Simulation summary

## low-density amorphous InGaZnO4 (4.75 g/cm³), Ga atom (neighbours O at 1.80, 1.81 and 1.91 Å; nearest metal Ga at 2.97 Å; 1.84 Å from the defect) with the most spin in its sphere at an O vacancy (charge +1; the missing O was bonded to 1 In and 2 Ga; nearest metals In at 1.7 Å, Ga at 1.8 Å, Ga at 2.3 Å, Ga at 3.2 Å and Ga at 3.6 Å)
r2SCAN results
remark: a learned potential made the glass; this form is never the stable one in HSE06
atomic s spin population ρs in the PAW sphere: 0.062 electrons
atomic p spin population (PAW sphere): 0.079 electrons
d-orbital spin population in the atom's PAW sphere: 0.010 electrons

## amorphous indium gallium zinc oxide with an atomic ratio of In:Ga:Zn = 1:2:1, O atom (neighbours Ga at 1.90 Å (which has 3 O), Ga at 1.91 Å (5 O), Zn at 2.09 Å (5 O), In at 2.28 Å (6 O); 2.95 Å from the defect) at an O vacancy (charge +1; the missing O was bonded to 2 Ga and 1 Zn; nearest metals Ga at 1.7 Å, Zn at 2.0 Å, Ga at 2.6 Å, Zn at 3.4 Å and Ga at 3.5 Å)
LAK on r2SCAN geometries results
remark: a learned potential made the glass; this form is never the stable one in HSE06
atomic s spin population ρs in the PAW sphere: 0.004 electrons
atomic p spin population (PAW sphere): 0.040 electrons

## amorphous indium gallium zinc oxide with an atomic ratio of In:Ga:Zn = 1:3:2, H atom (neighbours Ga at 1.64 Å (which has 4 O), Zn at 2.02 Å (3 O); nearest O at 2.68 and 2.77 Å) at an O vacancy holding one H (charge 0; as H on metal; the missing O was bonded to 2 Ga and 1 Zn; nearest metals Ga at 1.7 Å, Zn at 2.0 Å, Ga at 2.8 Å, Ga at 3.3 Å and Ga at 3.3 Å)
LAK on r2SCAN geometries results
remark: a learned potential made the glass; it may ionize in a larger cell; this form is never the stable one in HSE06
atomic s spin population ρs in the PAW sphere: 0.002 electrons

## Ga2O3 with an amorphous structure, Ga atom (neighbours O at 1.87, 1.90, 1.92, 1.93 and 2.25 Å; nearest metal Ga at 3.01 Å; 3.04 Å from the defect) at interstitial H (charge 0; as H on metal; nearest metals Ga at 1.8 Å, Ga at 2.5 Å, Ga at 2.5 Å, Ga at 2.8 Å and Ga at 3.0 Å)
r2SCAN results
remark: a learned potential made the glass; this form is never the stable one in HSE06
atomic s spin population ρs in the PAW sphere: -0.001 electrons
atomic p spin population (PAW sphere): -0.001 electrons
d-orbital spin population in the atom's PAW sphere: 0.000 electrons